Computed values

Crystal	Symmetry	observed	Theory	Result
AlZn2Ti5	I4/mmm, tetragonal	-	r²SCAN	volume 16 Å³/atom
RhGaCa2O6	P21/c, monoclinic	-	r²SCAN	compression modulus 177 GPa
K2Mg2SeS2	C2/m	-	r²SCAN+rVV10	nearest-neighbour bond length d(Mg–S) 2.48 Å; nearest-neighbour bond length d(Mg–Se) 2.48 Å; nearest-neighbour bond length d(K–Se) 3.19 Å
SnLi2S3	C2/c, monoclinic	band gap 2.38 eV (monoclinic)	HSE	computed energy band gap 2.3 eV
Al3Zn4MgLa2	P-4m2, tetragonal	-	r²SCAN	ε′(633 nm) -1.0; absorptive part ε2 of the complex permittivity for 633 nm light 26
Ni2TiSc2	P4/mbm, tetragonal	-	r²SCAN	Fermi-level density of states 0.99 per eV per atom
CsYN4H8	C2/c, monoclinic	-	r²SCAN	electron effective mass at 15° from c* 0.51 m0; effective mass of electrons in the plane perpendicular to that direction 0.48 m0
Ga2InY5	I4/mcm, tetragonal	-	r²SCAN	net magnetization 0.069 T; Fermi-level spin polarization 23 %
VNpKO6	C2, monoclinic	-	r²SCAN	computed min. direct gap 1.25 eV; computed electronic band gap Eg with SOC included 0.97 eV
AcSI	R-3m	-	r²SCAN with spin–orbit coupling	r2SCAN gap with SOC 3.32 eV
ZnFe4Ta	F-43m, cubic	-	r²SCAN	DOS at the Fermi level (SOC included) 0.46 per eV per atom; E_coh with spin-orbit coupling 4.56 eV per atom
MnO5S	C2/c, monoclinic	-	HSE	computed energy band gap 2.2 eV
ScZr3	Pmmn	-	r²SCAN	reflectance at 450 nm 60 %; reflectance at 550 nm 61 %; reflectance at 633 nm 60 %; reflectance at 650 nm 60 %
Zr2ON2	P1	-	r²SCAN shifted to the HSE06 gap	index of refraction at 589 nm along a principal axis tilted 49° from a 2.69; refractive index at 589 nm in a direction 25° from the b axis 2.70; principal index of refraction at λ = 589 nm with vibration direction 34° from c 2.73
Y5CTe4	I4	-	r²SCAN+rVV10	ε′(633 nm) 5.0; absorptive part ε2 of the complex permittivity for 633 nm light 2.8
RhLaCa2	Pnma, orthorhombic	-	r²SCAN	E_form -0.4 eV per atom
Al4PdRuNi2	R-3m, rhombohedral	-	r²SCAN	crystal density 7.01 g/cm³
Os2NiBa3O9	P-3m1, trigonal	-	HSE	computed min. direct gap 2.39 eV
C16H17ClO	P-1	-	HSE	computed energy band gap 4.1 eV
V3Rb2Cl8	C2/m, monoclinic	-	r²SCAN+U+rVV10 shifted to the HSE06 gap	direct absorption onset at α = 1 μm⁻¹ 4.45 eV; computed absorption onset relative to the band gap 0.33 eV; direct absorption onset at α = 10 μm⁻¹ 6.86 eV; direct contribution to the absorption coefficient at 589 nm 0.00 per μm; ideal PCE at 0.5 μm absorber thickness (direct transitions only) 0.0 %
AuCuY2Si2	P-6m2, hexagonal	-	r²SCAN	compression modulus 104 GPa
CuNi6Mo2	P42/mnm, tetragonal	-	r²SCAN	nearest-neighbour bond length d(Mo–Ni) 2.49 Å; nearest-neighbour bond length d(Ni–Cu) 2.50 Å
Al3Cr	Pm-3m, cubic	-	r²SCAN	net magnetization 0.57 T; Fermi-level spin polarization 4 %
VW4Al	C2/m	-	r²SCAN	average interband ε₂ between 800 and 2500 nm 37